When VCe$_{2}$K$_{3}$S$_{6}$ in C2/m is calculated with r2SCAN+rVV10, the K 3p PDOS per atom integrated over occupied states is 6.0, the normalized first moment of the occupied K 3p projected density of states about E$_{F}$ is -14.32 eV, the Ce 5d PDOS per atom integrated over occupied states is 2.0, the Ce 4f PDOS per atom integrated over occupied states is 1.1, the normalized first moment of the occupied Ce 4f projected density of states about E$_{F}$ is -0.99 eV and the V 3d PDOS per atom integrated over occupied states is 3.6.